DFT results

DFT-r2SCAN gives an O atom (bonded to 3 In and 1 Ga; 2.68 Å from the defect) at interstitial H (charge -1; as H on metal; nearest metals Ga at 1.6 Å, Ga at 2.3 Å, In at 2.5 Å, Ga at 3.0 Å and Ga at 3.2 Å) in a-InGaZnO₄ model prepared by cooling at 270 K/ps (remark: such values missed their lab check; a learned potential made the glass; usually not the lowest form at this charge) a ¹⁷O C_Q of -3.01 MHz and a quadrupole asymmetry parameter η of 0.71.